Simulation summary

Compound, Symmetry, System, Method, Remark, Result
MgY2Au intermetallic, -, "(110) film, t ≈ 8 Å, outermost Au atoms replaced with Cu", v2-sregTM, doubtful, DOS within ~0.2 eV of E_F 1.043 states/eV per atom
Ca2VIr3 intermetallic, "P63/mmc, hexagonal", "(10-10) surface, film thickness 9.5 Å", PBEsol, -, DOS within ~0.2 eV of E_F 0.680 states/eV per atom
NiAuIn2 intermetallic, "P-3m1, trigonal", "(10-10) surface, film thickness 10.8 Å", r²SCAN, -, DOS within ~0.2 eV of E_F 0.460 states/eV per atom
HfTaSSe3, "Pm, monoclinic", "sheet, 2-layer slab", TM, -, DOS within ~0.2 eV of E_F 0.363 states/eV per atom
NiTe, R3m, "sheet, 3 layers", r2SCAN+rVV10+SOC, -, DOS within ~0.2 eV of E_F 0.703 states/eV per atom
SrNi2Ga2 intermetallic, "I4/mmm, tetragonal", "(100) surface, film thickness 12.4 Å", r2SCAN+rVV10, -, DOS within ~0.2 eV of E_F 0.586 states/eV per atom
Cd4HgO5 (cadmium mercury oxide), "C2/m, monoclinic", -, optPBE-vdW, -, DOS within ~0.2 eV of E_F 0.297 states/eV per atom
Zr2Co2Au, P4/mbm, -, PBEsol, -, DOS within ~0.2 eV of E_F 0.956 states/eV per atom
Ti5TaN6 (titanium tantalum nitride), "C2/m, monoclinic", "(010) surface, film thickness 9.0 Å", r²SCAN, -, DOS within ~0.2 eV of E_F 0.384 states/eV per atom
HfNb2Ga2 intermetallic, "P4/mbm, tetragonal", "(100) surface, film thickness 10.5 Å", vdW-DF-C09, -, DOS within ~0.2 eV of E_F 1.018 states/eV per atom
BaCa intermetallic, "P4/nmm, tetragonal", "(100) surface, film thickness 9.3 Å", HSE12s, -, DOS within ~0.2 eV of E_F 1.101 states/eV per atom
U4ReOsAl6 intermetallic, "P-3m1, trigonal", "(10-10) surface, film thickness 13.6 Å", rVV10, -, DOS within ~0.2 eV of E_F 1.495 states/eV per atom; spin polarisation of the electronic states near the Fermi level 12.94 %; maximum site-projected spin moment 1.050 μB
Mn2Fe2PdNi3 intermetallic, "P4/mmm, tetragonal", "(110) surface, film thickness 7.5 Å", PBEsol, -, DOS within ~0.2 eV of E_F 0.871 states/eV per atom; spin polarisation of the electronic states near the Fermi level -39.77 %; maximum site-projected spin moment 3.829 μB
Ag5Cu4 intermetallic, "P31m, trigonal", "(10-10) surface, film thickness 12.4 Å", HSE06, -, DOS within ~0.2 eV of E_F 0.235 states/eV per atom
lutetium polonide, "Fm-3m, cubic", -, PBEsol, -, DOS within ~0.2 eV of E_F 0.676 states/eV per atom; average electron speed at the Fermi level 6.878 10⁵ m/s
Sr2Cu3Al6 intermetallic, -, "(10-10) film, thickness ≈ 13 Å, indices referred to the ordered cell, Ag substituted for the outermost Cu", HSE06, doubtful, DOS within ~0.2 eV of E_F 0.285 states/eV per atom
BaCuSe2 (barium copper selenide), "P4/nmm, tetragonal", "(001) surface, film thickness 9.4 Å", r²SCAN, -, DOS within ~0.2 eV of E_F 0.489 states/eV per atom
Ti4MnCo5 intermetallic, "P4/mmm, tetragonal", -, PBEsol, -, DOS within ~0.2 eV of E_F 0.769 states/eV per atom; spin polarisation of the electronic states near the Fermi level 23.58 %; VRH shear modulus G 77.32 GPa; aggregate Young's modulus Y (VRH) 203.6 GPa; elastic constant C11 275.6 GPa; elastic constant C12 151.5 GPa
Mg2Ti4CN, P-3m1, -, PBEsol, -, DOS within ~0.2 eV of E_F 0.709 states/eV per atom; VRH shear modulus G 61.76 GPa; aggregate Young's modulus Y (VRH) 155.5 GPa; elastic constant C11 246.9 GPa; elastic constant C12 74.85 GPa; elastic constant C13 33.88 GPa
Ni3Ge2 (nickel germanide), "R-3m, rhombohedral", "(0001) surface, film thickness 18.3 Å", HISS, -, DOS within ~0.2 eV of E_F 0.361 states/eV per atom
VCuAl intermetallic, -, "(001) film, t ≈ 8 Å, outermost Cu atoms replaced with Au", LDA, -, DOS within ~0.2 eV of E_F 0.718 states/eV per atom
Au3SnSb2, I4/mmm, -, vdW-DF2, -, DOS within ~0.2 eV of E_F 0.408 states/eV per atom
NiCu5 intermetallic, "P-3m1, trigonal", "(10-10) surface, film thickness 8.7 Å", PBEsol, -, DOS within ~0.2 eV of E_F 0.551 states/eV per atom; maximum site-projected spin moment 0.000 μB
YScCu2Ga2 intermetallic, "P-3m1, trigonal", "(11-20) surface, film thickness 4.2 Å", HSE12, -, DOS within ~0.2 eV of E_F 0.544 states/eV per atom
W5Mo4 intermetallic, -, "(100) film, with a thickness of about 9 Å", HSEsol+SOC, -, DOS within ~0.2 eV of E_F 0.795 states/eV per atom
CaAl4 intermetallic, "I4/mmm, tetragonal", "(100) surface, film thickness 10.7 Å", HSE06, -, DOS within ~0.2 eV of E_F 0.267 states/eV per atom
ScNiAl intermetallic, "P-62m, hexagonal", "(10-10) surface, film thickness 17.7 Å", PBEsol, -, DOS within ~0.2 eV of E_F 0.845 states/eV per atom
La2Pd6Al intermetallic, "R-3m, rhombohedral", "(0001) surface, film thickness 5.8 Å", r²SCAN, -, DOS within ~0.2 eV of E_F 0.430 states/eV per atom
Ta5Mo3, P4/mmm, -, PBEsol, -, DOS within ~0.2 eV of E_F 0.872 states/eV per atom; VRH shear modulus G 65.58 GPa; aggregate Young's modulus Y (VRH) 180.0 GPa; elastic constant C11 376.4 GPa; elastic constant C12 166.1 GPa; elastic constant C13 166.7 GPa
SrZn2InGa intermetallic, "Imm2, orthorhombic", "(100) surface, film thickness 8.7 Å", BLYP, -, DOS within ~0.2 eV of E_F 0.443 states/eV per atom
AgSn5Sb4, I4/mmm, "(100) surface, 6.0 Å film", HSE06, -, DOS within ~0.2 eV of E_F 0.296 states/eV per atom
ScAgCuIn intermetallic, "F-43m, cubic", -, r²SCAN, -, DOS within ~0.2 eV of E_F 0.361 states/eV per atom; average electron speed at the Fermi level 6.274 10⁵ m/s